{"compound": "CH3N3O2Se", "space_group": "P-1, #2", "system": "cell parameters taken from CH3N3O2S", "method": "DSH", "theoretical energy gap [eV]": 7.0}
{"compound": "Ag1 Te2 Y1", "space_group": "I-42d, #122", "method": "TM", "mh* (harmonic average over directions) [m_e]": 1.158}
{"compound": "F1 K3 O4 Se1", "space_group": "I4/mcm, #140", "system": "[100]–[001] shear strain: +0.75%", "method": "DFT-PBEsol", "electron band mass [m_e]": 0.66}
{"compound": "Li2 Nb2 S1 Se3", "space_group": "P3m1, #156", "method": "DFT-r2SCAN", "volume [Å³/atom]": 18}
{"compound": "Ni1 O8 V3", "space_group": "Cm, #8", "method": "r2SCAN+rVV10", "volume [Å³/atom]": 11}
{"compound": "Al6 Cr1 Hf1", "space_group": "P4/mmm, #123", "method": "DFT (LDA)", "volume [Å³/atom]": 15}
{"compound": "As2 Ba2 Mn1 O2 Zn2", "space_group": "I4/mmm, #139", "system": "collinear AFM, moments changing sign from one (101) plane to the next", "method": "N12", "theoretical energy gap [eV]": 0.0}
{"compound": "Mn1 Ni1 Rh1 Ta1", "space_group": "I-4m2, #119", "system": "+0.75% axial strain in the [001] direction", "method": "DFT-PBEsol", "mean ε_trans [%]": -0.281}
{"compound": "36H-SiC", "space_group": "P3m1", "system": "+4.5% shear strain between [0001] and [11-20]", "method": "DFT-r2SCAN", "elastic strain energy [meV atom⁻¹]": 11.37, "tangential stress [GPa]": 7.814}
{"compound": "Mo1 Se7 Te1 W3", "space_group": "P3m1, #156", "method": "rVV10", "electron band mass [m_e]": 0.63}
{"compound": "Cu3 Ti1", "space_group": "Pm-3m, #221", "system": "cell parameters taken from TiPd3", "method": "EAM (force field)", "bulk modulus [GPa]": 77}
{"compound": "Lu1 Ni3 Si2", "space_group": "P6/mmm, #191", "method": "DFT-r2SCAN", "volume [Å³/atom]": 13}
{"compound": "Ag1 Ti1", "space_group": "Pm-3m, #221", "method": "DFT-HSE06", "magnetic moment [μ_B/atom]": 0.6}
{"compound": "Bi2 O1 Sr5 Te1", "space_group": "P4/mmm, #123", "method": "SevenNet-0 (machine-learned potential)", "single-crystal elastic constant C44 [GPa]": 5.55, "Poisson's ratio νH in the Hill approximation": 0.349, "longitudinal wave velocity of the polycrystalline aggregate [km s⁻¹]": 3.045, "transverse wave speed cT in a polycrystalline solid [km s⁻¹]": 1.466, "Debye characteristic temperature from elastic data [K]": 151.6}
{"compound": "TbYIn2Al4", "space_group": "P4/mmm", "method": "MACE-MPA-0 (machine-learned potential)", "formation energy per atom [eV/atom]": -0.4}
{"compound": "wurtzite CdS", "space_group": "P63mc", "system": "+1% biaxial strain in the (10-10) plane", "method": "DFT-PBEsol", "frequency of the lowest Γ-point optical mode (negative values denote imaginary frequencies) [cm^-1]": 43.60}